DFT results

crystal; symmetry; case; method; remark; result
monoclinic CuAl; C2/m; Cl at a vacancy of Cu near Cu on Al's site, substituting one 2d Al atom, β = 125°; LAK + defect scattering theory; not checked against measurements; Δρ_0,avg/c in the dilute limit 27.6 μΩ cm per at.%
H-terminated Si(110) with one H per top-layer Si atom; -; "etch step (*Si)Si(OH)3 + OH(g) → *Si• + Si(OH)4(g) (OH• breaking the last Si-Si back bond; once the site has reacted with 2 H2O), lateral cell area of 1.25 nm²"; rev-vdW-DF2//r2SCAN+rVV10; not checked against measurements; reaction energy from the separated reactants to the separated products -4.46 eV
the reaction (CH3)3CNH2* → (CH3)3CNH* + H* on Mo(110) precovered with 1.7 C6H6 per nm²; -; 1.75 nm² cell; r2SCAN+rVV10//rev-vdW-DF2; "the same calculation in rev-vdW-DF2 missed its lab check on clean surfaces' barriers; any barrier to entering the layer is left out"; E_TS − E(gas-phase reactant) -0.52 eV
La on Si's site near the interface of Si4O5N2 on Si(001); -; 1.5 Å into the amorphous Si4O5N2 from interface 2, at a site bonded to 1 N + 3 O; r²SCAN; "one site in one model; the same calculation in HSE06 missed its lab check"; 0/-1 trap level above the silicon valence band edge 0.25 eV